First-principles data

trigonal Ga8N4As3Sb (#156); PET-OMAD-S (machine-learned potential) (remark: without LO-TO splitting); ω_max(Γ): 602 cm⁻¹